Calculated properties

formula; space group; functional; V/N [A^3/atom]
C13H22N2O; P-1; r²SCAN+rVV10; 7.6
In2MgY4; R-3m; DFT (r2SCAN); 28.9
KMnO8P2; P-1; r²SCAN+U; 12.5
LaPd2Sb2; I4/mmm; DFT (r2SCAN); 23.1
GeMoSc; Pnma; DFT (r2SCAN); 17.5
IrO4Rb3; I4/mmm; DFT (r2SCAN); 19.8
CoLa3; Pnma; DFT (r2SCAN); 29.9
Ni2YZn9; I41/amd; DFT (r2SCAN); 14.4